First-principles data

formula, space group, system, functional, result
Y3Sc2InN6, Cm, -1% biaxial strain in the (001) plane, GGA-PBEsol, longest distance from In to its first shell of neighbours 2.456 Å; strain normal to the (001) plane 0.610 %
monoclinic In₂GeSiO₇, No. 8, -0.75% biaxial strain parallel to (100), GGA-PBE, longest distance from In to its first shell of neighbours 2.297 Å; strain normal to the (100) plane 0.732 %